Computed values

Formula & Space group & System & Method & Remark & Result \\
\hline
GaAs & - & vacancy-H pair (V$_{As}$–H$_{i}$), net magnetization 1 μB (q = +1), 0 μB (q = 0) & HSE06 & one charge is never the lowest (negative U); from an extrapolated curve; such values missed their lab check & Franck–Condon shift d$_{FC}$ in charge state +1, from the geometry of charge state 0 0.66 eV \\
beta-Si3N4 & P63/m & Hf on Si's site next to a vacancy of N, on the N site with 3 Si neighbours at a mean 1.73 Å, net spin 1 μB at charge +2 and 0 μB at charge +1 & HSE06 & one charge is never the lowest (negative U); such values missed their lab check & Franck–Condon shift d$_{FC}$ in charge state +1, from the geometry of charge state +2 1.73 eV \\
monoclinic HfO$_2$ & - & C-Sn pair (C$_{O}$–Sn$_{Hf}$), O site in a shell of 3 Hf, mean radius 2.08 Å, charge states 0 and -1 with net moments of 2 μB and 1 μB respectively, the -1 state being metastable & HSE06 & one charge is never the lowest (negative U); the spin is unsure; such values missed their lab check & Franck–Condon shift d$_{FC}$ in charge state 0, from the geometry of charge state -1 1.03 eV; Huang–Rhys S of the final charge state 0 after a vertical transition at the geometry of charge state -1 27; effective phonon energy at charge 0, 0/-1 configuration coordinate 32 meV; Franck–Condon shift d$_{FC}$ in charge state -1, from the geometry of charge state 0 1.07 eV; Huang–Rhys S of the final charge state -1 after a vertical transition at the geometry of charge state 0 27; effective phonon energy at charge -1, 0/-1 configuration coordinate 33 meV \\
corundum (Al$_2$O$_3$) & - & interstitial Ag (Ag$_{i}$), net magnetization 0 μB (q = +1), 1 μB (q = 0) & HISS & the same atoms are lower as another defect; one charge is never the lowest (negative U); from an extrapolated curve; such values missed their lab check & Franck–Condon shift d$_{FC}$ in charge state 0, from the geometry of charge state +1 2.13 eV; Huang–Rhys S of the final charge state 0 after a vertical transition at the geometry of charge state +1 54 \\
4H-SiC & - & P-C pair (P$_{C}$–C$_{i}$), C(h) site, total magnetization 1 μ_B (q = 0) and 0 μ_B (q = -1) & HISS & such values missed their lab check & Franck–Condon shift d$_{FC}$ in charge state 0, from the geometry of charge state -1 0.51 eV; Huang–Rhys S of the final charge state 0 after a vertical transition at the geometry of charge state -1 8.9; effective phonon energy at charge 0, 0/-1 configuration coordinate 52 meV; Franck–Condon shift d$_{FC}$ in charge state -1, from the geometry of charge state 0 0.45 eV; Huang–Rhys S of the final charge state -1 after a vertical transition at the geometry of charge state 0 7.3; effective phonon energy at charge -1, 0/-1 configuration coordinate 55 meV \\
trigonal Te & P3121 & C on Te's site & DD-RSH-CAM & an unsure finite-size correction; a charge may not be stable; unreliable, as a larger cell changes the relaxation energy greatly; this method missed its lab check on levels & structural relaxation energy after a defect of charge -2 captures a hole 0.14 eV \\
Si & - & Zn-Si pair (Zn$_{Si}$–Si$_{i}$), net magnetization 0 μB (q = +2), 1 μB (q = +1) & DD-r²SCAN & it has rearranged away from the named sites; such values missed their lab check & Franck–Condon shift d$_{FC}$ in charge state +2, from the geometry of charge state +1 0.01 eV; Huang–Rhys S of the final charge state +2 after a vertical transition at the geometry of charge state +1 0.33; effective phonon energy at charge +2, +2/+1 configuration coordinate 34 meV; Franck–Condon shift d$_{FC}$ in charge state +1, from the geometry of charge state +2 0.01 eV; Huang–Rhys S of the final charge state +1 after a vertical transition at the geometry of charge state +2 0.32; effective phonon energy at charge +1, +2/+1 configuration coordinate 34 meV \\
anatase TiO2 & I41/amd & Ni on Ti's site, net spin 0 μB at charge 0 and 1 μB at charge -1 & HSE06 & the same atoms are lower as another defect; such values missed their lab check & Franck–Condon shift d$_{FC}$ in charge state 0, from the geometry of charge state -1 0.92 eV; Huang–Rhys S of the final charge state 0 after a vertical transition at the geometry of charge state -1 14; effective phonon energy at charge 0, 0/-1 configuration coordinate 56 meV; Franck–Condon shift d$_{FC}$ in charge state -1, from the geometry of charge state 0 0.97 eV; Huang–Rhys S of the final charge state -1 after a vertical transition at the geometry of charge state 0 15; effective phonon energy at charge -1, 0/-1 configuration coordinate 58 meV \\
ordered Hf$_{0.5}$Zr$_{0.5}$O$_2$ & No. 7 & La-vacancy pair (La$_{Zr}$–V$_{O}$), at an O site coordinated by 1 Hf and 2 Zr (mean distance 2.11 Å), magnetic moment 0 μB in charge state +1 and 1 μB in charge state 0 & HSE06 & such values missed their lab check & Franck–Condon shift d$_{FC}$ in charge state +1, from the geometry of charge state 0 1.10 eV; Huang–Rhys S of the final charge state +1 after a vertical transition at the geometry of charge state 0 32; effective phonon energy at charge +1, +1/0 configuration coordinate 28 meV; Franck–Condon shift d$_{FC}$ in charge state 0, from the geometry of charge state +1 1.13 eV; Huang–Rhys S of the final charge state 0 after a vertical transition at the geometry of charge state +1 31; effective phonon energy at charge 0, +1/0 configuration coordinate 30 meV \\
α-quartz SiO$_2$ & No. 154 & C-Li pair (C$_{O}$–Li$_{i}$), spin magnetic moments of 2 and 1 μB in charge states +1 and 0, respectively, metastable in charge state +1 & HSE06 & a lower electronic state was found; the pair isn't bound at some charges; such values missed their lab check & Franck–Condon shift d$_{FC}$ in charge state +1, from the geometry of charge state 0 1.31 eV; Huang–Rhys S of the final charge state +1 after a vertical transition at the geometry of charge state 0 24; effective phonon energy at charge +1, +1/0 configuration coordinate 46 meV; Franck–Condon shift d$_{FC}$ in charge state 0, from the geometry of charge state +1 1.50 eV; Huang–Rhys S of the final charge state 0 after a vertical transition at the geometry of charge state +1 25; effective phonon energy at charge 0, +1/0 configuration coordinate 53 meV \\
zincblende Ge$_{0.5}$Si$_{0.5}$ & - & Pd incorporated on the Ge sublattice (Pd$_{Ge}$) & r²SCAN with HSE06 band edges & unreliable, as a larger cell changes the relaxation energy greatly & structural relaxation energy after a defect of charge -1 captures a hole 0.14 eV \\
tetragonal rutile SnO$_2$ & - & Ca incorporated on the Sn sublattice (Ca$_{Sn}$), spin magnetic moments of 2 and 3 μB in charge states +2 and +1, respectively, metastable in charge state +2 & HISS & may be a broken-symmetry spin state; the spin is unsure; such values missed their lab check & Franck–Condon shift d$_{FC}$ in charge state +2, from the geometry of charge state +1 1.32 eV; Huang–Rhys S of the final charge state +2 after a vertical transition at the geometry of charge state +1 40; effective phonon energy at charge +2, +2/+1 configuration coordinate 28 meV; Franck–Condon shift d$_{FC}$ in charge state +1, from the geometry of charge state +2 1.43 eV; Huang–Rhys S of the final charge state +1 after a vertical transition at the geometry of charge state +2 39; effective phonon energy at charge +1, +2/+1 configuration coordinate 32 meV \\